{"compound": "gas-phase abstraction Ti(CH3CH(CH3)O)4 + OH → Ti(CH3CH(CH3)O)3(CH3C(CH3)O) + H2O", "method": "r2SCAN-D4//ωB97X-D3(BJ)", "remark": "the same calculation in ωB97M-V missed its lab check on transition metals' reaction enthalpies", "enthalpy change of the reaction at 298 K [kJ mol⁻¹]": -127.8}
{"compound": "insertion reaction GaF3 + GeH2 → Ga(GeH2F)F2 in the gas phase", "method": "ωB97M-V//ωB97X-D3(BJ)", "enthalpy change of the reaction at 298 K [kJ mol⁻¹]": -185.0, "Gibbs free energy of reaction at 100 °C and 1 bar [kJ mol⁻¹]": -132.9, "Gibbs free energy of reaction at 200 °C and 1 bar [kJ mol⁻¹]": -118.3, "Gibbs free energy of reaction at 300 °C and 1 bar [kJ mol⁻¹]": -103.7, "Gibbs free energy of reaction at 400 °C and 1 bar [kJ mol⁻¹]": -89.2}